First-principles data

Task: estimate the PBE0@PBE result for the (10-11) surface of lonsdaleite (C) (space group P63/mmc) (8.7 Å film, hydrogen-capped).
Answer: ionization energy 4.22 eV

Task: estimate the RPBE result for the (100) surface of monoclinic HfSnS₄ (space group P2₁, no. 4) (12.4 Å thick film).
Answer: ionization energy 6.34 eV

Task: estimate the PBE+D2 result for the (110) surface of tetragonal Li₄NH (space group I4₁/a, no. 88) (3.4 Å thick film).
Answer: ionization energy 2.69 eV

Task: estimate the PBEsol result for the (100) surface of orthorhombic SiC (space group Pmma, no. 51) (9.0 Å thick film).
Answer: ionization energy 4.38 eV
Experimentally, SiC (phase not stated) has an ionisation energy of 6.46 eV (p-type; sum of electron affinity and band gap).

Q: What does SCAN give for the (112̄0) surface of trigonal GaBP₂ (space group P3m1, no. 156) (3.5 Å thick film)?
A: The ionization energy is 5.82 eV.

Q: What does PBEsol+D3(BJ) give for the (11-20) surface of Al2CS (space group R3m) (5.2 Å film)?
A: The ionization energy is 4.46 eV.

Q: What does LDA give for an atomically thin sheet of orthorhombic Ge₂NBr (space group Pmn2₁, no. 31) (number of layers: 2)?
A: The ionization energy is 5.73 eV.

Q: What does PBE give for the (11-20) surface of LaCuOS (space group P-6m2) (6.0 Å film)?
A: The ionization energy is 3.63 eV.

Q: What does PBEsol give for the (101̄1) surface of hexagonal BeF₂ (space group P6₂22, no. 180) (6.6 Å thick film)?
A: The ionization energy is 9.38 eV.

Q: What does LDA give for the (110) surface of tetragonal ZrSiO₄ (space group I4₁/amd, no. 141) (9.3 Å thick film)?
A: The ionization energy is 8.11 eV.

Q: What does PBE+D3 give for the (010) surface of monoclinic Al₆As₅P (space group Cm, no. 8) (6.0 Å thick film)?
A: The ionization energy is 5.44 eV.

Q: What does r2SCAN give for an atomically thin sheet of Ga₄Te₂SeS (remark: doubtful)?
A: The ionization energy is 5.76 eV.